RPBE//rev-vdW-DF2 predicts that CH2CHCHC adsorbed on Al-terminated γ-TiAl(110) (remark: the same calculation in rev-vdW-DF2 missed its lab check) has a formation energy (reference species: CH4(g), H2(g)) of 5.13 eV. r2SCAN+rVV10//rev-vdW-DF2 predicts that CHNC(CH3)NC/Ru(10-15) (remark: the same calculation in rev-vdW-DF2 missed its lab check) has an E_f [CH4(g)/NH3(g)/H2(g) reference] of 4.40 eV. rev-vdW-DF2 gives Mo((CH3)3CN)2(NH) adsorbed on Mo/N-terminated β-Mo2N(001) (remark: this method missed its lab check) a formation energy ΔE_f with respect to solid molybdenum and gaseous CH4, NH3 and H2 of 2.77 eV. HSE06 hybrid DFT predicts that F_i defect in amorphous In-Ga-Zn oxide, cation ratio In:Ga:Zn = 2:2:1 (fluoride site at q = -1, bond lengths F–Zn 2.05 Å, F–In 2.25 and 2.30 Å, Fermi level at the CBM, relative to ½F2) (remark: a learned potential made the glass; not checked against measurements; one site in one model) has a defect formation energy E^f[X^q] for q = -1 of -3.84 eV. rev-vdW-DF2 predicts that SiH2N(C(CH3)(NCH3))(CH3) adsorbed on Si-terminated NiSi2(111) (remark: this method missed its lab check) has a formation energy ΔE_f with respect to gaseous CH4, NH3, SiH4 and H2 of 2.66 eV. r2SCAN+rVV10//rev-vdW-DF2 gives Si-terminated PtSi(011) slab (axes b < a < c) carrying adsorbed PtCl(CO)2 (remark: the same calculation in rev-vdW-DF2 missed its lab check; a bond is so stretched that an adsorbate may be little more than its pieces; some starts fell apart, so it may be short-lived) a formation energy (reference states: Pt(s), CH4(g), H2O(g), HCl(g), H2(g)) of 3.16 eV. RPBE//rev-vdW-DF2 gives atomic H adsorbed on Mo(110) precovered with 1.1 PhEt per nm² (1.75 nm² cell, PhEt: ethylbenzene) (remark: the same calculation in rev-vdW-DF2 missed its lab check on clean surfaces) a formation energy E_f with respect to gaseous H2 of -0.59 eV. HSE06 hybrid DFT predicts that an O vacancy filled by one H in amorphous In-Ga-Zn oxide, In:Ga:Zn atomic ratio 5:1:6 (mean over 3 sites with 1 In + 1 Ga + 1 Zn around the site, Fermi level at the conduction band minimum, against ½O2 and ½H2) (remark: a learned potential made the glass; not checked against measurements; some of its traps are shallow in r2SCAN, and may ionise in a larger cell) has a defect formation energy E^f[X^q] for q = -1 of 4.37 eV. RPBE//rev-vdW-DF2 gives Ru(PF3)2 adsorbed on CsCl-type RuSi(110) with Ru/Si termination (remark: the same calculation in rev-vdW-DF2 missed its lab check) a formation energy ΔE_f with respect to solid ruthenium and gaseous HF, PH3 and H2 of -2.79 eV. HSE06 hybrid DFT gives fluorine substituting for oxygen in amorphous InGaZnO4 with a low density of 5.24 g/cm³ (for E_F at the conduction band minimum and ½F2 and ½O2 reservoirs, at the oxygen site formerly bound to zinc at 1.99 and 2.00 Å and indium at 2.05 and 2.16 Å) (remark: a learned potential made the glass; not checked against measurements; one site in one model) a defect formation energy E^f[X^q] for q = +1 of -0.49 eV. RPBE//rev-vdW-DF2 gives Ru(CH3)F4 adsorbed on the Al-terminated RuAl(100) surface (remark: the same calculation in rev-vdW-DF2 missed its lab check) a formation energy ΔE_f with respect to solid ruthenium and gaseous CH4, HF and H2 of -2.93 eV. HSE06 hybrid DFT gives H_i defect in amorphous In-Ga-Zn oxide, cation ratio In:Ga:Zn = 1:1:4 (mean over 5 sites with 3 Zn around the hydroxyl's O, Fermi level at the conduction band minimum, against ½H2) (remark: a learned potential made the glass; not checked against measurements) a defect formation energy E^f[X^q] for q = +1 of -0.73 eV. rev-vdW-DF2 predicts that CH2C(C)O/Pt(111) (remark: this method missed its lab check) has an E_f [CH4(g)/H2O(g)/H2(g) reference] of 3.84 eV. r2SCAN+rVV10//rev-vdW-DF2 predicts that Ti(CH3)2Cp adsorbed on N/Ti-terminated TiN(100) (remark: the same calculation in rev-vdW-DF2 missed its lab check) has a ΔE_f (vs. Ti(s), CH4(g), H2(g)) of 5.01 eV. r2SCAN meta-GGA predicts that an interstitial O2 molecule in 1:2:1 amorphous In-Ga-Zn oxide (ratio In:Ga:Zn) (at a site beside a void where it rests at charge 0 as a triplet O2 molecule, with O bonded to In at 2.59 Å, and O bonded to In at 2.45 Å, Fermi level at the conduction band minimum, against O2 gas) (remark: a learned potential made the glass; not checked against measurements, and a related check on crystals missed; without dispersion; one site in one model) has a defect formation energy E^f[X^q] for q = 0 of 0.29 eV and a defect formation energy E^f[X^q] for q = -2 of -1.05 eV. HISS gives V_O near the a-Al2O3/a-In3GaZn2O8 interface (interface 2, depth 5.2 Å into a-Al2O3, first shell of 3 Al, Fermi energy at the a-In3GaZn2O8 VBM, molecular O2 as reference) (remark: one site in one model; the defect moves or rebonds away from this site; a lower structure may be missing; not checked against measurements) an E^f (q = +2) of -2.38 eV. r2SCAN+rVV10//rev-vdW-DF2 predicts that Sc(cyclo[C(CH2)CHCHCHCH]) adsorbed on Al/Sc-terminated Al3Sc(111) precovered with 12.1 N per nm² (slab cell with a surface area of 1.16 nm²) (remark: the same calculation in rev-vdW-DF2 missed its lab check on clean surfaces; the surface itself rearranges; the layer rearranges into a lower form than its reference; may include a further rebuilding of the surface) has a ΔE_f (vs. Sc(s), CH4(g), H2(g)) of 3.13 eV and an adsorption energy penalty vs. the clean surface (positive = weaker binding) of -2.10 eV. HISS predicts that Zn_Al point defect close to the interface of amorphous Al2O3 on amorphous InGaZnO4 (1.6 Å into the amorphous Al2O3 from interface 1, at a site bonded to 4 O, Fermi level at the VBM of amorphous InGaZnO4, against hcp Zn and fcc Al) (remark: one site in one model; not converged with the cell's size; a hybrid's energy for a metal is a doubtful reference; not checked against measurements) has an E^f (q = -1) of 6.70 eV. HSE06 (relaxed in HSE06) predicts that fluorine incorporated in place of oxygen in an amorphous In-Zn-O network (In-to-Zn ratio of 5 to 1) (O site, original bond lengths 1.93 Å (Zn), 2.10 Å (In), 2.14 Å (In), Fermi energy at the CBM, relative to ½F2 and ½O2) (remark: a learned potential made the glass; not checked against measurements; one site in one model; the ion has left its site, so it's more like an interstitial near a neutral vacancy; includes a lasting rearrangement of the glass) has a defect formation energy E^f[X^q] for q = -1 of 0.41 eV. optB88-vdW//rev-vdW-DF2 predicts that Ni(tmeda)Cl adsorbed on Ni(111) (tmeda: tetramethylethylenediamine) (remark: the same calculation in rev-vdW-DF2 missed its lab check; some starts fell apart, so it may be short-lived) has a formation energy (reference states: Ni(s), CH4(g), NH3(g), HCl(g), H2(g)) of 2.85 eV. DD-PBE0 gives O_i defect in amorphous In-Ga-Zn oxide, cation ratio In:Ga:Zn = 1:4:1 (at a site where it rests at charge 0 as a peroxide ion, with O bonded to Ga at 1.96 Å, In at 2.28 Å, and O bonded to Ga at 1.97 Å, Ga at 2.11 Å, Fermi level at the conduction band minimum, against ½O2) (remark: a learned potential made the glass; not checked against measurements, and a related check on crystals missed; a single hole may be bound too weakly; one site in one model) a defect formation energy E^f[X^q] for q = -1 of -0.07 eV. RPBE//rev-vdW-DF2 predicts that CH3CH2C adsorbed on Ni/Si-terminated NiSi(010) (axes b < a < c) (remark: the same calculation in rev-vdW-DF2 missed its lab check) has a formation energy (reference species: CH4(g), H2(g)) of 2.86 eV. HSE06 hybrid DFT predicts that V_O near the a-Al2O3/a-InGaZn4O7 interface (3.7 Å deep in a-InGaZn4O7 from interface 1, bonded to 1 In and 3 Zn, for E_F at the valence band edge of a-InGaZn4O7 and O2 molecules as the reservoir) (remark: one site in one model; not converged with the cell's size; a lower structure may be missing; not checked against measurements) has an E^f (q = +2) of -1.05 eV. r2SCAN+rVV10//rev-vdW-DF2 predicts that Ir(PF3)4/Ir(111) (remark: the same calculation in rev-vdW-DF2 missed its lab check; some starts fell apart, so it may be short-lived) has a formation energy ΔE_f with respect to solid iridium and gaseous HF, PH3 and H2 of -10.86 eV.